| Formula | Space group | System | Theory | Remark | Result |
|---|---|---|---|---|---|
| Ag2GaAlO4 | P-3m1 | - | DFT-r2SCAN | - | compressive thermal stress along a per unit temperature rise in a fixed cell at 300 K 4.0 MPa/K; ∂Pb/∂T at constant strain at 300 K 4.0 MPa/K; thermal pressure coefficient along the c axis at 300 K 3.6 MPa/K |
| VN(100)/single-layer PbI2 contact | - | - | r2SCAN+rVV10 with HSE06 band edges | this method failed a lab check: a barrier's change between two contacts, against spectra | n-type barrier height -0.439 eV |
| La4SnSi3 | Cm | - | DFT-r2SCAN | - | energy above the convex hull 29 meV per atom; cohesive energy 4.93 eV atom⁻¹; DOS at EF 0.61 per eV per atom; band-structure Sommerfeld coefficient γ_band 11.60 mJ/(mol K²); heat of formation with spin-orbit effects included -0.810 eV atom⁻¹ |
| Ba2VO(PO4)2 | C2/c | 2p core orbital of vanadium, reference: vanadium, in space group 229 | DFT-r2SCAN | - | binding energy below the valence band edge 514.01 eV; core-electron binding energy shift (ΔCEBE) 1.91 eV; screening contribution to the core-level shift 0.70 eV |